DFT results

1. Bi on Mo's site in amorphous Mo2C, mean over sites: RPBE on r2SCAN geometries (remark: not checked against measurements; a learned potential made the glass; some hops end in hardly any well; some hops differ from the host atom's; only 2 sites gave a value; sites were chosen for an easy hop of the host's atom) activation energy of the vacancy hop relative to Mo's own (barrier difference less binding) -1.45 eV